Computed values

reaction 5/3 AlH3(N(CH3)3)(g) + WCl5(g) → W(s) + 5/3 AlCl3(g) + 5/3 N(CH3)3(g) + 5/2 H2(g) by ωB97M(2) with measured sublimation enthalpies (remark: the same calculation in ωB97M-V missed its lab check) → reaction enthalpy at 298 K -4.66 eV